Calculated properties

Task: estimate the hybrid DFT (HSE06) result for an O–Si defect pair (O$_{As}$–Si$_{Ga}$) in zincblende gallium(III) arsenide (#216) (charge -1, spin 1/2, about Cs symmetry, nucleus: Ga with 4 As at 2.46 to 2.48 Å, 4.48 Å from the atom with the most spin, mean of 2 alike) (remark: this charge is never the stable one; the isotropic part lacks core polarization).
Answer: ⁶⁹Ga A-tensor eigenvalue of least magnitude 157 MHz, ⁶⁹Ga principal hyperfine coupling constant (second largest in magnitude) 160 MHz and largest-magnitude principal value of the ⁶⁹Ga hyperfine tensor 176 MHz

Task: estimate the hybrid DFT (HSE06) result for a W substitutional on Ga (W$_{Ga}$) in α-gallium(III) nitride (charge +2, spin 1/2, about Cs symmetry, nucleus: Ga with 4 N at 1.92 to 2.00 Å, 3.27 Å from the atom with the most spin, mean of 2 alike) (remark: the isotropic part lacks core polarization).
Answer: ⁶⁹Ga A-tensor eigenvalue of least magnitude 99.7 MHz, ⁶⁹Ga principal hyperfine coupling constant (second largest in magnitude) 100 MHz and largest-magnitude principal value of the ⁶⁹Ga hyperfine tensor 120 MHz

Task: estimate the hybrid DFT (HSE06) result for a Mo substitutional on Ga (Mo$_{Ga}$) in monoclinic gallium(III) oxide (charge 0, spin 3/2, on the Ga site with 6 O at a mean 2.00 Å, about Cs symmetry, nucleus: Ga with 4 O at 1.82 to 1.86 Å, 3.4 Å from the atom with the most spin, mean of 2 alike) (remark: the isotropic part lacks core polarization).
Answer: ⁶⁹Ga A-tensor eigenvalue of least magnitude 16.9 MHz, ⁶⁹Ga principal hyperfine coupling constant (second largest in magnitude) 17.1 MHz and largest-magnitude principal value of the ⁶⁹Ga hyperfine tensor 19.8 MHz